Calculated properties

1. single Ru adatom on W(110) with 0.25 ML Ag substituted into the top layer: RPBE (remark: the same calculation in r2SCAN+rVV10 missed its lab check on metal adatoms; the added element's arrangement is assumed) E<sub>ad</sub>, free-atom reference (negative for exothermic adsorption) -6.258 eV
2. the gas-phase dissociative electron attachment e⁻ + GeMe3(NHMe) → GeMe3 + NHMe⁻: PBE0-D3(BJ)//ωB97X-D3(BJ) (remark: not checked against measurements) thermochemical reaction threshold ΔE(0 K) 3.07 eV
3. bare Ru(0001), reaction AlMe2* → AlMe* + Me* (further dissociation; following AlMe3 → AlMe2* + Me*; the grafted Al is bonded to three Ru of the surface), 1.01 nm² cell: rev-vdW-DF2//r²SCAN+rVV10 (remark: not checked against measurements; a ligand had already left the adsorbed group, unlike in the equation; other bonds change too; the starting fragment isn't quite the equation's; the surface rearranged as it relaxed) energy change of the reaction 0.51 eV
4. diamond cubic Si (space group Fd-3m), In on Si's site next to interstitial C, charge -1, Cs symmetry: HSE06 at r²SCAN's lattice average distance between the defect C and its 3 neighbouring Si atoms in a supercell of 64 lattice sites sampled at a single k-point 1.766 Å
5. gaseous CH3Br, name: bromomethane: r²SCAN-D4//ωB97X-D3(BJ) (remark: this method's mean absolute error is over its lab check's limit) vertical ionisation energy (VIE) 10.38 eV
6. F2 adsorbed on amorphous SiO2 with 4.1 Si-CH3 per nm², coverage 0.69 per nm², reacted: split into F (on Si) and CH3F (with CH3 from the surface, unbound), 1 F-F bond opened: RPBE-D3//r²SCAN+rVV10 (remark: not checked against measurements; one small patch, and a learned potential made the glass; other products may be lower) E<sub>ads</sub> for reactive adsorption from the gas phase (negative if exothermic) -6.00 eV
7. hexafluoroacetylacetone (enol) adsorbed on fluorinated β-Ga2O3(010), with 2.9 terminal F and 8.7 bridging F per nm², non-dissociative adsorption, θ = 0.73 nm⁻²: r²SCAN+rVV10 (remark: the surface is metastable, as it has a lower form) shortest O(adsorbate)-Ga(surface) bond length 1.99 Å, closest H···F hydrogen-bonding contact, adsorbate O-H as donor 1.94 Å, maximum adsorption-induced O–H bond length change -0.023 Å, maximum adsorption-induced C–O bond length change 0.022 Å, largest change in carbon-carbon bond length on adsorption -0.018 Å
8. a-Al<sub>2</sub>O<sub>3</sub> with an OH site density of 7.2 sites/nm², reaction O-[C3H9Si]* + MoO2Cl2 → O-MoOCl2(O[C3H9Si])* at a full inhibitor layer of (diethylamino)trimethylsilane (bound by SiMe3(NEt2) + H* → SiC3H9* + C4H11N; 2.7 per nm²), surface cell area 1.11 nm², p = 10 Pa: transition-state theory on HSE06-D3(BJ)//r²SCAN+rVV10 (remark: not checked against measurements; one patch of a glass that a learned potential made; the product can fall back, so it assumes a further step that takes 1 s; the slab has a lower form; with estimated vibrations) log10 of the site-normalized net reaction rate in s⁻¹ at 250 °C, with competing channels neglected -9.2, log10 of the site-normalized net reaction rate in s⁻¹ at 400 °C, with competing channels neglected -9.8, log10 of the site-normalized net reaction rate in s⁻¹ at 550 °C, with competing channels neglected -10.6
9. the gas-phase dissociation MeCHO⁺ → CH3CO⁺ + H, parent molecule: acetaldehyde: ωB97M-V//ωB97X-D3(BJ) (remark: not checked against measurements) fragmentation energy at 0 K 0.60 eV
10. amorphous In-Ga-Zn-O (In:Ga:Zn = 2:2:1), O atom (neighbours Zn at 1.91 Å (which has 4 O), Ga at 2.00 Å (5 O), Zn at 2.06 Å (5 O), In at 2.18 Å (5 O); 2.69 Å from the defect) at interstitial H (charge -1; as H on metal; nearest metals In at 1.9 Å, In at 1.9 Å, Zn at 3.0 Å, Ga at 3.3 Å and In at 3.4 Å): LAK ΔSCF on r²SCAN geometries (remark: not checked against measurements; a learned potential made the glass; usually not the lowest form at this charge; without the cell's charged background, about 0.2 eV higher per unit of positive charge) O 1s core-level binding energy shift relative to the O average in the defect-free film -0.32 eV
11. gas-phase reaction Se(nPr)2 → SeH(nPr) + propene: ωB97M(2)//PBE0-D3(BJ) (remark: not checked against measurements) one-step enthalpy of the transition state relative to the reactants at 298 K 288.5 kJ mol⁻¹
12. amorphous In-Zn oxide (In:Zn = 1:2), H atom (neighbours Zn at 1.78 Å (which has 3 O), In at 1.93 Å (4 O), In at 2.17 Å (5 O); nearest O at 2.75 and 2.77 Å) at an O vacancy holding two H (charge 0; as two H on metals; the missing O was bonded to 2 In and 2 Zn; nearest metals Zn at 1.9 Å, In at 2.1 Å, In at 2.2 Å, Zn at 3.0 Å and Zn at 3.3 Å): LAK on r²SCAN geometries (remark: such values missed their lab check, which had only other elements; a learned potential made the glass) C_Q(²H) 0.043 MHz, asymmetry parameter of the nuclear quadrupole interaction 0.85